Simulation summary

RPBE predicts that ruthenium metal (space group No. 194) ((0001)[1$\bar{1}$00] shear loading, all other σ$_{ij}$ = 0) has a true shear stress (at 1.4% shear strain) of 2.50 GPa, a true shear stress (at 3.5% shear strain) of 6.15 GPa, a true shear stress (at 7% shear strain) of 11.6 GPa, a true shear stress (at 10.5% shear strain) of 15.0 GPa, a true shear stress (at 12.2% shear strain) of 15.8 GPa and a true shear stress (at 14% shear strain) of 15.4 GPa.
unimolecular rate theory on ωB97M-V//PBE0-D3(BJ) predicts that gaseous CH3Br (at 10 Pa with 100 Pa N$_{2}$ as the bath gas) (remark: this method missed its lab check on main-group rates) has a log10 of an upper bound on the total one-step unimolecular decomposition rate in s⁻¹ (100 °C) of -27.1, a log10 of an upper bound on the total one-step unimolecular decomposition rate in s⁻¹ (200 °C) of -18.9, a log10 of an upper bound on the total one-step unimolecular decomposition rate in s⁻¹ (300 °C) of -13.5 and a log10 of an upper bound on the total one-step unimolecular decomposition rate in s⁻¹ (400 °C) of -9.8.
r2SCAN on HSE06 geometries gives a N dopant on an O site (N$_{O}$) in rutile stannic oxide (charge +2, spin 1/2, about C1 symmetry, nucleus: Sn with 6 O at 2.04 to 2.09 Å, 4.31 Å from the atom with the most spin) (remark: this charge is never the stable one; the isotropic part lacks core polarization) an isotropic ¹¹⁹Sn hyperfine coupling a of 25.6 MHz and an axial ¹¹⁹Sn hyperfine coupling b (A∥ = a + 2b) of 0.52 MHz.
r2SCAN ΔSCF on HSE06 geometries gives an O atom (bonded to 2 Zn at 1.87 to 1.96 Å and 1 In at 2.07 Å; 1.7 Å from the defect's centre; at the interface) at interstitial H (charge +1; 1.7 Å into the amorphous HfO2 from the interface) in a stack of amorphous HfO$_{2}$ film on amorphous InGaZnO$_{4}$ (remark: atoms' shifts narrowly missed their lab check; one small model of the interface) a core-level O 1s binding-energy shift (relative to the same atom without the defect) of 0.51 eV.
r²SCAN predicts that hydrogen trapped by the tungsten vacancy in tungsten mononitride (space group No. 221) (3 W neighboring H, with off-lattice displacement of host N) (remark: rough, from a coarse k-mesh) has a relaxation volume of 1.4 Å³.
r2SCAN-D4/SMD//B3LYP-D4 predicts that hydrolysis of the Ge–Ge bond in the SiGe cluster model GeH(GeH$_{3}$)(SiH$_{3}$)-GeH$_{3}$ in aqueous solution (pure water, 3 explicit water molecules added, direct reaction, no adduct formed) (remark: this method missed its lab check; the change with temperature is unreliable; a lower path may exist; ωB97M-V's barriers for Ge and SiGe are far above those from measured etch rates) has a log10 of the Eyring rate per bond in s⁻¹ (80 °C, in pure water) of -14.7 and a log10 of the Eyring rate per bond in s⁻¹ (160 °C, in pure water) of -10.7.
transition-state theory on ωB97M-V//r2SCAN+rVV10 gives the reaction phenol → OPh* + H* (by O-H scission, opening one of the surface's Si-O bonds) on methyl-functionalized amorphous SiO$_{2}$ (model of SiOCH) with 2.8 Si-CH$_{3}$/nm² and 1.4 OH/nm² (at a gas pressure of 10 Pa, in a 1.45 nm² simulation cell) (remark: r2SCAN+rVV10 missed its lab check on sticking probabilities; one patch of a glass that a learned potential made; the slab may have a lower form) a Arrhenius activation energy of the reaction from the adsorbed state (250 °C) of 1.13 eV, a log10 of the rate constant of the reaction from the adsorbed state in s⁻¹ (250 °C) of 1.7, a log10 of the reverse rate constant in s⁻¹ (250 °C) of 1.5 and a log10 of the forward rate per site in s⁻¹, ignoring the reverse reaction (250 °C) of -4.0.
scalar-relativistic LDA predicts that a pair of neutral Li and Si atoms in vacuum (lowest-energy state found, zero impact parameter, as a function of c.m. collision energy) (remark: not checked against measurements) has a distance of closest approach (at 1 eV) of 1.585 Å, a distance of closest approach (at 3 eV) of 1.441 Å, a distance of closest approach (at 10 eV) of 1.119 Å, a distance of closest approach (at 30 eV) of 0.827 Å, a distance of closest approach (at 100 eV) of 0.579 Å and a distance of closest approach (at 300 eV) of 0.3844 Å.
rev-vdW-DF2//r2SCAN+rVV10 gives the reaction H* + H* → H2(g) (recombinative desorption) at two neighbouring top atoms (Si-H and Ge-H) on H-covered Si(111) (1.15 nm² cell) (remark: not checked against measurements) a reaction energy (to the separated products) of 1.97 eV, a reaction energy (to the adsorbed products, before desorption) of 1.91 eV and a desorption energy of the gaseous product of 0.06 eV.
r2SCAN+rVV10 gives a Cl atom (bonded to 3 Mo of the surface; one of 3 alike) of reacted PCl3 (split into P (on Mo) and 3 × Cl (on Mo)) on clean (110) surface of molybdenum (adsorbed at an areal density of 0.89/nm²) (remark: other products may be lower) a shortest bond length Cl-Mo (to the surface) of 2.46 Å, a longest bond length Cl-Mo (to the surface) of 2.62 Å and a height above the adsorbate-free surface's top heavy atom of 2.0 Å.
r2SCAN+rVV10 predicts that the reaction Si-F + NH3 → Si-NH2 + HF of one molecule with one Si-F bond in FSG (SiOF) with 7 at.% F (modeled as Si$_{36}$F$_{8}$O$_{68}$) (at one 1.58 Å bond picked as typical, with the attacked Si bonded to F at 1.58, O at 1.60, O at 1.62 and O at 1.62 Å, and the leaving F to 1 Si, at the transition state) (remark: the glass is a bond-switching model) has an imaginary wavenumber with the rest of the glass held still of 389 cm-1, a distance from the attacked Si to the leaving F of 2.27 Å, a distance from the attacked Si to the molecule's N of 1.79 Å, a distance from the molecule's N to the transferred H of 1.15 Å and a distance from the leaving F to the transferred H of 1.32 Å.
HSE06+rVV10 on r2SCAN+rVV10 geometries predicts that one Cu atom on free-standing monolayer h-BN with a single B vacancy whose 3 rim atoms are replaced by O (where it lands, in a periodic sheet of 71 atoms) has a highest filled level relative to the vacuum (on the atom's side) of -3.64 eV and a lowest empty level relative to the vacuum (on the atom's side) of -1.94 eV.
RPBE//rev-vdW-DF2 predicts that SiCl$_{3}$I(ads) → SiCl$_{2}$I(ads) + Cl(ads) on Si-terminated C54-phase TiSi$_{2}$(111) (remark: the reactant is unbound in this method, so this means little) has an activation barrier from the adsorbed reactant of 0.80 eV.
ωB97X-D3(BJ) gives gaseous SeCl(NCO)⁺ (doublet, cation of: chloro(isocyanato)selenium) a Se-Cl distance of 2.080 Å, a Se-N distance of 1.735 Å and a Cl-Se-N angle of 105 degrees.
r2SCAN with HSE06 band edges + a polaron self-interaction correction gives a Sr dopant on a Ti site (Sr$_{Ti}$) in rutile titania (remark: a charge may not be stable; the host's gap is unsure; the carriers probably lie mostly on the host's atoms) a transition level above valence band (0/-1) of 0.10 eV, a transition level below conduction band (0/-1) of 3.27 eV, a transition level above valence band (-1/-2) of 0.28 eV and a transition level below conduction band (-1/-2) of 3.10 eV.
transition-state theory with Eckart tunneling on r2SCAN-D4//ωB97X-D3(BJ) predicts that the ligand-exchange pathway from TaF$_{5}$ + BCl$_{3}$ to TaClF$_{4}$ + BCl$_{2}$F in the gas phase (remark: not checked against measurements; overstated, as the saddle lies below the reactants) has a log10 of the rate constant in cm³ molecule⁻¹ s⁻¹ (100 °C, high-pressure limit) of -11.2, a log10 of the rate constant in cm³ molecule⁻¹ s⁻¹ (200 °C, high-pressure limit) of -11.9, a log10 of the rate constant in cm³ molecule⁻¹ s⁻¹ (300 °C, high-pressure limit) of -12.4 and a log10 of the rate constant in cm³ molecule⁻¹ s⁻¹ (400 °C, high-pressure limit) of -12.7.
r2SCAN ΔSCF gives a Zn atom (with a share of the trapped electrons; neighbours O at 1.98, 1.99 and 2.04 Å; nearest metal Ga at 2.42 Å; 2.37 Å from the defect) at interstitial H (charge -1; as a hydroxyl; nearest metals Zn at 2.4 Å, Zn at 2.4 Å, Zn at 2.5 Å, In at 2.8 Å and In at 2.9 Å) in amorphous In-Ga-Zn-O (In:Ga:Zn = 3:1:2) (remark: not checked against measurements; a learned potential made the glass; metals trap two of the electrons, and in HSE06 such forms are almost never as stable as charge +1; without the cell's charged background, about 0.2 eV higher per unit of positive charge) a core-level Zn 2p binding-energy shift (relative to its element's mean in the defect-free film) of -0.16 eV.
PBE0-D3(BJ) predicts that the gas-phase reaction Si3H8 + H2O → SiH(SiH3)2(OH) + H2 (remark: not checked against measurements; the barrier from the reactants' complex may be much higher) has an activation enthalpy at 298 K (one step, from separated reactants) of 137.8 kJ/mol and an activation entropy at 298 K and 1 bar (one step, from separated reactants) of -142 J/(mol K).
CCSD(T)//ωB97X-D3(BJ) predicts that the gas-phase dissociation BH2(NEtMe) → BH2 + NEtMe (remark: not checked against measurements) has a bond dissociation energy at 0 K of 5.64 eV.
r2SCAN+rVV10 predicts that rs-Al$_{0.75}$Sc$_{0.25}$N with 8.33 cation% B (σ = 0, single SQS configuration, Al$_{32}$Sc$_{12}$B$_{4}$N$_{48}$) (remark: this method missed its lab check) has an energy relative to the wurtzite phase of 176.9 meV per formula unit.
r2SCAN with spin–orbit coupling + Boltzmann transport predicts that L12 Cu$_{3}$Au (remark: the same calculation in r2SCAN missed its lab check) has a phonon-limited resistivity at 295 K of 3.51 μΩ cm, a phonon-limited resistivity at 373 K of 4.49 μΩ cm and a phonon-limited resistivity at 673 K of 8.12 μΩ cm.
r2SCAN-D4//ωB97X-D3(BJ) predicts that the gas-phase dissociative ionization e⁻ + SnH3(SiMe3) → SnH3⁺ + SiMe3 + 2 e⁻ (remark: not checked against measurements) has a thermochemical threshold energy at 0 K of 10.49 eV.
HSE06 on r2SCAN geometries predicts that a Ga atom (bonded to 4 O at 1.80 to 1.93 Å) in amorphous In-Ga-Zn-O (In:Ga:Zn = 2:2:1) (no defects, quench #4) (remark: such values missed their lab check; a learned potential made the glass) has a quadrupole coupling C_Q of ⁷¹Ga of 25.2 MHz.
ωB97M-V//ωB97X-D3(BJ) predicts that gaseous CrO2F⁻ (anion of: fluorodioxochromium) has a ground-state spin multiplicity of 3.